Compound; Space group; Theory; Remark; Result
Ag2ZnSnTe3Se; Cm; r2SCAN+rVV10; without scattering by electrons; "lattice thermal conductivity along a at 300 K by the Boltzmann equation in r2SCAN 1.28 W/(m K); lattice thermal conductivity along b at 300 K by the Boltzmann equation in r2SCAN 1.19 W/(m K); lattice thermal conductivity along c at 300 K by the Boltzmann equation in r2SCAN 1.00 W/(m K); mean lattice thermal conductivity with one isotope of each element at 300 K by the Boltzmann equation in r2SCAN 1.12 W/(m K); lattice thermal conductivity in its best direction at 300 K by the Boltzmann equation in r2SCAN 1.28 W/(m K)"
Sr2VN3; C2/c; r²SCAN; -; "lattice thermal conductivity along a at 300 K by the Boltzmann equation in r2SCAN 2.16 W/(m K); lattice thermal conductivity along b at 300 K by the Boltzmann equation in r2SCAN 1.47 W/(m K); lattice thermal conductivity along c at 300 K by the Boltzmann equation in r2SCAN 1.57 W/(m K); free path beyond which half of the heat is carried at 300 K by the Boltzmann equation in r2SCAN 3.6 nm; mean lattice thermal conductivity with one isotope of each element at 300 K by the Boltzmann equation in r2SCAN 1.74 W/(m K); share of the heat-carrying phonons' scattering that is by four-phonon collisions at 300 K by the Boltzmann equation in r2SCAN 20.5 %"
SiS; Cmc21; r2SCAN+rVV10; -; "lattice thermal conductivity along a at 300 K by the Boltzmann equation in r2SCAN 21.00 W/(m K); lattice thermal conductivity along b at 300 K by the Boltzmann equation in r2SCAN 1.32 W/(m K); lattice thermal conductivity along c at 300 K by the Boltzmann equation in r2SCAN 17.12 W/(m K); free path beyond which half of the heat is carried at 300 K by the Boltzmann equation in r2SCAN 23.1 nm; mean lattice thermal conductivity with one isotope of each element at 300 K by the Boltzmann equation in r2SCAN 13.31 W/(m K); share of the heat-carrying phonons' scattering that is by four-phonon collisions at 300 K by the Boltzmann equation in r2SCAN 22.6 %"
TlY5Te5; C2/m; r²SCAN; "without scattering by electrons; metallic, and in good metals electrons carry most of the heat; the lattice part leaves out scattering by electrons, so may be too high"; "lattice thermal conductivity along a at 300 K by the Boltzmann equation in r2SCAN 4.11 W/(m K); lattice thermal conductivity along b at 300 K by the Boltzmann equation in r2SCAN 8.20 W/(m K); lattice thermal conductivity along c at 300 K by the Boltzmann equation in r2SCAN 4.36 W/(m K); mean lattice thermal conductivity with one isotope of each element at 300 K by the Boltzmann equation in r2SCAN 5.62 W/(m K); lattice thermal conductivity in r2SCAN at 300 K in the best direction 8.20 W/(m K)"
ZnAlON; Pmc21; r²SCAN; -; "lattice thermal conductivity along a at 300 K by the Boltzmann equation in r2SCAN 28.95 W/(m K); lattice thermal conductivity along b at 300 K by the Boltzmann equation in r2SCAN 22.30 W/(m K); lattice thermal conductivity along c at 300 K by the Boltzmann equation in r2SCAN 26.29 W/(m K); free path beyond which half of the heat is carried at 300 K by the Boltzmann equation in r2SCAN 182.6 nm; mean lattice thermal conductivity with one isotope of each element at 300 K by the Boltzmann equation in r2SCAN 26.82 W/(m K); share of the heat-carrying phonons' scattering that is by four-phonon collisions at 300 K by the Boltzmann equation in r2SCAN 8.3 %"
Ca2SiSe4; Pnma; r2SCAN+rVV10; -; "lattice thermal conductivity along a at 300 K by the Boltzmann equation in r2SCAN 1.55 W/(m K); lattice thermal conductivity along b at 300 K by the Boltzmann equation in r2SCAN 2.38 W/(m K); lattice thermal conductivity along c at 300 K by the Boltzmann equation in r2SCAN 3.15 W/(m K); free path beyond which half of the heat is carried at 300 K by the Boltzmann equation in r2SCAN 30.3 nm; mean lattice thermal conductivity with one isotope of each element at 300 K by the Boltzmann equation in r2SCAN 2.42 W/(m K); share of the heat-carrying phonons' scattering that is by four-phonon collisions at 300 K by the Boltzmann equation in r2SCAN 10.3 %"
AgCuGa2Te2S2; C2; r2SCAN+rVV10; -; "lattice thermal conductivity along a at 300 K by the Boltzmann equation in r2SCAN 1.17 W/(m K); lattice thermal conductivity along b at 300 K by the Boltzmann equation in r2SCAN 0.96 W/(m K); lattice thermal conductivity along c at 300 K by the Boltzmann equation in r2SCAN 1.37 W/(m K); free path beyond which half of the heat is carried at 300 K by the Boltzmann equation in r2SCAN 15.7 nm; mean lattice thermal conductivity with one isotope of each element at 300 K by the Boltzmann equation in r2SCAN 1.24 W/(m K); share of the heat-carrying phonons' scattering that is by four-phonon collisions at 300 K by the Boltzmann equation in r2SCAN 22.8 %"
CdBeSe2; I-42d; r²SCAN; -; "lattice thermal conductivity along a at 300 K by the Boltzmann equation in r2SCAN 7.62 W/(m K); lattice thermal conductivity along b at 300 K by the Boltzmann equation in r2SCAN 7.62 W/(m K); lattice thermal conductivity along c at 300 K by the Boltzmann equation in r2SCAN 6.29 W/(m K); free path beyond which half of the heat is carried at 300 K by the Boltzmann equation in r2SCAN 162.1 nm; mean lattice thermal conductivity with one isotope of each element at 300 K by the Boltzmann equation in r2SCAN 7.38 W/(m K); share of the heat-carrying phonons' scattering that is by four-phonon collisions at 300 K by the Boltzmann equation in r2SCAN 10.8 %"